[RPBE ΔSCF on r²SCAN+rVV10 geometries] clean Ta(110) surface, surface Ta atom (bonded to H and 10 Ta, and to N of the adsorbate; 0.1 Å above the adsorbate-free surface's top heavy atom) beside the adsorbed product of the step N2H4 → NHNH2* + H* (N2H4 dissociates at a bond to H), coverage 0.81 per nm² (remark: the product may have lower forms): core-level Ta 4f7/2 binding energy (from the Fermi level, calibrated to one measured line) = 22.10 eV, core-level Ta 4f7/2 binding-energy shift (relative to the substrate's own line) = 0.53 eV
[RPBE//r²SCAN+rVV10] α-cristobalite SiO2(101) surface with a single-silanol density of 4.9 nm⁻², reaction O-WF5* + N2H4 → O-WF4(NHNH2)* + HF (co-reactant's ligand exchange; following O-H* + WF6 → O-WF5* + HF; the grafted W is bonded to one O of the surface), 1.63 nm² cell (remark: r2SCAN+rVV10 missed its lab check on barriers; a higher saddle may lie on the way; a lower path may exist; the path ends above the lowest product, and the step's own rise may be far lower): overall barrier (largest rise from any state to a later one, desorption included) = 2.09 eV
[r²SCAN-D4/SMD//B3LYP-D4] neutral hydrolysis of the Ti–N bond of TiF3-NH2 (a model cluster for the oxidized titanium nitride surface) in water, 3 further explicit waters, in pure water, hydrolysis (remark: this method missed its lab check; the metal has fewer neighbors than in many solids, so may react far more easily than its film; the metal may hold too few waters; ωB97M-V's barriers on metals are below measured ones): Gibbs energy barrier at 25 °C (largest rise from the reactants or any minimum reached first) = 46.0 kJ/mol, log10 of the Eyring rate per bond in s⁻¹ (25 °C, in pure water) = 4.7
[PBEsol (partly with r²SCAN force constants) + T-matrix and Boltzmann transport] zinc-blende GaSb, Ga-site Co, charge -1, 3 unpaired electrons, no free-carrier scattering, 1e20 defects/cm³ (remark: the same calculation in r2SCAN missed its lab check on dopants that give free carriers; the defect's scattering is probably a little low; leaves out scattering by the defect's spin or reorientation; the host's gap nearly or wholly closes in this functional): reduction of the lattice thermal conductivity at 300 K = 20 %, added thermal resistivity at 300 K = 8.6 m K/kW
[rev-vdW-DF2] the reaction Ru(C6H6)(chd)(g) + 8 O3(g) → Ru(s) + 12 CO2(g) + 7 H2(g), chd: 1,3-cyclohexadiene (remark: this method missed its lab check, putting depositions too far uphill): electronic reaction energy = -58.67 eV, reaction free energy with each gas at 1 bar (200 °C) = -65.62 eV, reaction free energy with each gas at 1 bar (300 °C) = -66.89 eV, reaction free energy with each gas at 1 bar (400 °C) = -68.16 eV
[PBEsol on HSE06 geometries] 4H-CSi, Si-site Ti next to N in an interstitial position, 4H polytype, charge +2, spin 1/2, on the quasi-cubic site of Si, about Cs symmetry, nucleus: C with 4 Si at 1.83 to 1.89 Å, 2.69 Å from the atom with the most spin, mean of 2 alike: isotropic ¹³C hyperfine coupling a = 10.2 MHz, axial ¹³C hyperfine coupling b (A∥ = a + 2b) = 2.16 MHz, net spin on the atom (in its Voronoi cell) = 0.018 electrons
[HSE06 ΔSCF on r²SCAN+rVV10 geometries] hydroxylated monoclinic ZrO2(-111) surface (4.5 bridging OH/nm²), F atom (bonded to N; one of 3 alike) of intact adsorbed NF3, coverage 0.75 per nm² (remark: its lab check passed, but had no case like this; at best metastable, as a reacted form is lower; less sure, as electrons probably drifted into a level that the hole pulls down): core-level F 1s binding energy (from the vacuum level of the adsorbate-free surface, calibrated to one measured line) = 693.56 eV
[rev-vdW-DF2] reaction Cu(dmap)2* → Cu(CH3N(CH3)CH2C(CH3)O)(dmap)* + H* on Al/Cu-terminated θ-CuAl2(101), dmap: 1-dimethylamino-2-propoxide (remark: this method puts whole depositions too far uphill; a bond is so stretched that an adsorbate may be little more than its pieces): reaction energy (each species adsorbed separately) = 0.66 eV
[r²SCAN + T-matrix and Boltzmann transport] ZnInGaO4 (zinc indium gallium oxide) (R3m), Ga-site vanadium, ordered model, charge +2, no free-carrier scattering, 1e20 defects/cm³ (remark: this method missed its lab check on dopants that give free carriers; the defect's scattering is probably a little low; the real, disordered material conducts heat much less well): lattice thermal conductivity at 300 K (along c) = 16.4 W/(m K)
[DFT-HSE06] near-interface V_N, Si3N4 on the polar faces of Al0.25Ga0.75N, 5.0 Å into the amorphous Si3N4 from interface 1, the metal face, (0001), of Al0.25Ga0.75N against Si3N4, at a site bonded to 3 Si (remark: one site in one model; this method missed its lab check): isotropic Si-29 hyperfine coupling of the atom with the most spin (charge state 0) = -517.0 MHz
[DFT-r2SCAN] AlN (P63mc) with Se on 2.78% of the N sites (1.3×10²¹ cm⁻³), periodic array of neutral dopants, at the undoped r2SCAN lattice, site symmetry m (remark: not checked against measurements): mean nearest-neighbor distance of Se = 2.299 Å, shortest nearest-neighbor distance of Se = 2.266 Å, longest nearest-neighbor distance of Se = 2.339 Å, displacement of Se from the lattice site = 0.09 Å, magnetic moment per dopant = 1 μB, mean nearest-neighbor distance of the replaced atom in the undoped host = 1.891 Å
[LAK on r²SCAN geometries] amorphous Ga2O3, O atom (bonded to 3 Ga; 3.00 Å from the defect) at interstitial H (charge -1; as a hydroxyl; nearest metals Ga at 2.4 Å, Ga at 2.4 Å, Ga at 2.9 Å, Ga at 3.3 Å and Ga at 3.4 Å) (remark: such values missed their lab check; a learned potential made the glass; metals trap two of the electrons; includes a lasting rearrangement of the glass): quadrupole coupling C_Q of ¹⁷O = 3.98 MHz
[DD-PBE0 on HSE06 geometries] HfZrO4 (Pc), W on Hf's site next to a vacancy of O, polar orthorhombic phase, Hf and Zr in alternate (001) planes, charge 0, spin 1, on the O site with 2 Hf and 2 Zr at a mean 2.19 Å, about C1 symmetry, nucleus: Zr with 6 O at 2.07 to 2.21 Å, 3.33 Å from the atom with the most spin (remark: hardly checked against measurements for such a metal; the isotropic part lacks core polarization): axial ⁹¹Zr hyperfine coupling b (A∥ = a + 2b) = 1.13 MHz
[DFT-r2SCAN] substitutional carbon (C_O) with additional hydrogen near the a-SiO2/a-InGaZnO4 heterointerface, 1.7 Å into the amorphous InGaZnO4 from interface 1 (remark: one site in one model; includes a wider rearrangement of the stack; an unsure charge correction; its depth differs with its charge; the passivant doesn't stay bonded at the defect; a nearby site is lower; a lower state of another sort isn't counted; not checked against measurements): binding energy (positive if bound) relative to a free H atom (Fermi level at the VBM of amorphous InGaZnO4) = 4.37 eV, binding energy (positive if bound) relative to a free H atom (Fermi level at mid-gap of amorphous InGaZnO4) = 3.61 eV, binding energy (positive if bound) relative to a free H atom (Fermi level at the CBM of amorphous InGaZnO4) = 2.86 eV
[transition-state theory on RPBE//r²SCAN+rVV10] a-Si3N4 with 4.3 NH2/nm² and 4.3 NH/nm², etch step (*N)SiF3 + HF(g) → *NH + SiF4(g) (HF breaking the last Si-N back bond, with a neighbouring group of the surface as the proton's relay; once the site has reacted with 2 HF), at the Si that starts bonded to F at 1.58, F at 1.58, F at 1.58 and N at 1.67 Å, whose 1.67 Å bond breaks, 1.16 nm² cell (remark: r2SCAN+rVV10 missed its lab check on barriers; a higher saddle may lie on the way; its edge-sharing tetrahedra may be unusually reactive; one patch of a glass that a learned potential made; one site of one small amorphous model; the surface is metastable, as it has a lower form): log10 of the rate of crossing the barrier in s⁻¹ (from the gas at 1 Torr, per free site, 250 °C) = -16.0, log10 of the rate of crossing the barrier in s⁻¹ (from the gas at 1 Torr, per free site, 600 °C) = -8.5, log10 of the rate constant of crossing the barrier in s⁻¹ (from an intermediate, 25 °C) = -26.8, log10 of the rate constant of crossing the barrier in s⁻¹ (from an intermediate, 250 °C) = -9.6, log10 of the rate constant of crossing the barrier in s⁻¹ (from an intermediate, 600 °C) = -0.5
[RPBE on rescaled r²SCAN geometries] TaN (tantalum nitride) (P-6m2), (10-10) cleavage through a layer of interstitial B, WC-type structure, 2.95 B per nm² or 1 per 4 primitive cells of the plane, neutral cell, cut between atomic planes 1.70 Å apart, with N outermost on one side and Ta on the other (remark: not checked against measurements; may be of another magnetic state; the clean faces are a reconstruction, which may need heat to form): change in the relaxed work of separation per B atom (its segregation energy from the crystal to the new surface, negative if it embrittles) = -2.61 eV, relative change in the relaxed work of separation (from the pure crystal's) = -41.5 %, relaxed work of separation (both faces together) = 1.704 J/m²